Compound & Symmetry & Functional & Distance between the nearest iridium and germanium atoms [Å] & Distance between the nearest neodymium and germanium atoms [Å] \\
\hline
Nd$_{2}$Ir$_{3}$Ge$_{5}$ & No. 72 & DFT-r2SCAN & 2.40 & 3.00 \\